Q: What does r2SCAN+rVV10 give for hexagonal Ta₃AsS₆ [#182]?
A: The formation energy is -1.00 eV per atom.